{"formula": "Sb4Zr3", "sg": "I4/mmm, No. 139", "case": "point defect Si(Sb) (next to 4 Sb and 6 Zr), 25% Si substitution", "xc": "r²SCAN", "density of states within about 0.4 eV of the Fermi level [states/eV per atom]": 0.495}
{"formula": "Ti2As", "sg": "P31m", "case": "Zr substituting for Ti (12-fold site), 1 in 18", "xc": "r²SCAN", "density of states within about 0.4 eV of the Fermi level [states/eV per atom]": 0.888}
{"formula": "Mn2CoGe", "sg": "F-43m", "case": "Bi substituting for Co, 1 in 8", "xc": "LDA", "remark": "doubtful", "density of states within about 0.4 eV of the Fermi level [states/eV per atom]": 1.253, "spin polarisation near the Fermi level [%]": -8.16, "net spin moment of the cell [μB]": 41.52, "largest spin moment on one atom [μB]": 2.808}
{"formula": "L12 Al3Ti", "sg": "Pm-3m, No. 221", "case": "point defect Ge(Al), 1 out of 24", "xc": "PBEsol", "density of states within about 0.4 eV of the Fermi level [states/eV per atom]": 0.569}
{"formula": "Ge5Sn2", "sg": "P1, No. 1", "case": "neutral point defect Ge(Sn) (site 2 of 4), simulation box of 28 atoms", "xc": "HSE06", "density of states within about 0.4 eV of the Fermi level [states/eV per atom]": 0.030}
{"formula": "AgMg2Y", "sg": "F-43m, No. 216", "case": "neutral point defect V(Ag), simulation box of 32 atoms", "xc": "PBEsol", "density of states within about 0.4 eV of the Fermi level [states/eV per atom]": 0.593}
{"formula": "GeN3Ti4", "sg": "P6_3/mmc, No. 194", "case": "point defect Sn(Ge), 16.7% Sn substitution", "xc": "r²SCAN", "density of states within about 0.4 eV of the Fermi level [states/eV per atom]": 0.451}
{"formula": "Rh", "sg": "Fm-3m, No. 225", "case": "point defect Mo(Rh), 1 out of 27", "xc": "vdW-DF-C09", "density of states within about 0.4 eV of the Fermi level [states/eV per atom]": 1.264}
{"formula": "AgAl3Ba", "sg": "I4mm, No. 107", "case": "neutral point defect Ag(Al) (5-fold site), simulation box of 25 atoms", "xc": "PBEsol", "density of states within about 0.4 eV of the Fermi level [states/eV per atom]": 0.466}
{"formula": "CaNbPd6", "sg": "P4/mmm, No. 123", "case": "point defect Mg(Ca), 1 out of 4", "xc": "BEEF-vdW", "density of states within about 0.4 eV of the Fermi level [states/eV per atom]": 0.419}
{"formula": "Fe6N2NiPt", "sg": "Fm-3m, No. 225", "xc": "PBEsol", "density of states within about 0.4 eV of the Fermi level [states/eV per atom]": 0.995, "spin polarisation near the Fermi level [%]": -48.85, "shear modulus (Hill average) [GPa]": 103.2, "Young's modulus (Hill average) [GPa]": 268.7, "highest zone-centre vibration of the computed cell [cm⁻¹]": 668.5, "largest spin moment on one atom [μB]": 2.388}
{"formula": "BiCuPd14", "sg": "Amm2, No. 38", "xc": "MS-PBEl", "density of states within about 0.4 eV of the Fermi level [states/eV per atom]": 1.308}
{"formula": "C5Hf2Ta2V", "sg": "Cm, No. 8", "xc": "SCAN+rVV10", "density of states within about 0.4 eV of the Fermi level [states/eV per atom]": 0.306}
{"formula": "CuGaMg6O8", "sg": "P4/mmm, No. 123", "case": "neutral point defect V(Mg) (site 1 of 3), simulation box of 32 atoms", "xc": "MS-B86bl", "density of states within about 0.4 eV of the Fermi level [states/eV per atom]": 0.103}
{"formula": "In4Sn4BiSb3", "sg": "P-43m", "xc": "r2SCAN+D3(BJ)", "remark": "doubtful", "density of states within about 0.4 eV of the Fermi level [states/eV per atom]": 0.334}
{"formula": "TaNb3C4", "sg": "Pm-3m", "case": "neutral Nb vacancy, 32-atom cell", "xc": "optB88-vdW", "density of states within about 0.4 eV of the Fermi level [states/eV per atom]": 0.347}